Task: estimate the WC result for Mg2La3YO8 (space group Amm2, no. 38) (remark: doubtful: it includes the strain energy of another functional's geometry).
Answer: E_f -3.4 eV atom⁻¹

Task: estimate the BEEF-vdW result for Pb7Si4C3 (space group R3m, no. 160) (remark: doubtful: it includes the strain energy of another functional's geometry).
Answer: E_f 0.7 eV atom⁻¹